[HSE06 hybrid DFT] corundum (Al2O3), fluorine–germanium complex (F_{O}–Ge_{Al}), charge -1, spin 1/2, about C1 symmetry, nucleus: O with 4 Al at 1.88 to 1.96 Å, 2.91 Å from the atom with the most spin (remark: this charge is never the stable one): ¹⁷O A-tensor eigenvalue of smallest magnitude = -50.1 MHz, intermediate-magnitude principal value of the ¹⁷O hyperfine tensor = -50.3 MHz, ¹⁷O principal hyperfine coupling constant (largest in magnitude) = -66.2 MHz, core correction A1c to the ¹⁷O Fermi-contact hyperfine coupling = 3.29 MHz